Calculated properties

We ran r2SCAN on a (110)-oriented Co1 Ni4 Pt5 surface [No. 123] (7.6 Å slab) and found that its density of states within about 0.2 eV of the Fermi level is 1.012 states/eV per atom, its spin polarisation near the Fermi level is -56.10 % and its largest spin moment on one atom is 2.287 μB. We ran optB86b-vdW on Co1 Si4 Ti1 [No. 166] and found that its density of states within about 0.2 eV of the Fermi level is 0.320 states/eV per atom.